Calculated properties

Task: estimate the PBE result for the (110) surface plane of LaNO4 (I4_1/amd, no. 141) (5.0 Å film).
Answer: mean distance to the nearest neighbour 1.564 Å, distance between the film's outermost nuclei 4.182 Å and shortest distance between two atoms 1.303 Å

Q: What does PBE give for a neutral Ge-on-Si antisite in GeSiN2O (Cm) (30-atom cell, from the pure elements) (remark: doubtful: it includes the strain energy of another functional's geometry)?
A: The formation energy is 2.8 eV.

Q: What does HSE06@PBE give for the (010) surface plane of In2GaP2As (Imm2, no. 44) (18.4 Å film)?
A: The ionization potential is 5.3 eV.

Q: What does MACE-MPA-0 (machine-learned potential) give for Ti2N2O (Cmc2_1, no. 36)?
A: The bulk modulus is 69 GPa.